formula	space group	case	theory	remark	result	measured
hexagonal TiSSe	P6₃mc	2D sheet, 4-layer stack	DFT (PBEsol)	doubtful	E_vac − E_CBM 5.85 eV	-
cubic NaK₃	Fm3̄m	-	PW91	-	calculated band gap 0.00 eV	-
Fe	Fm-3m	(001) surface, 15.4 Å film	DFT (PBEsol)	doubtful	surface energy per unit area 3.81 J m-2	Fe (δ, Im-3m): mean surface energy = 2.22 J/m² (high temperature, printed temperature unit doubtful)
double perovskite BYNO	-	(110) facet, 12.0 Å thick	DFT (PBE)	-	E_vac − E_CBM 2.69 eV	-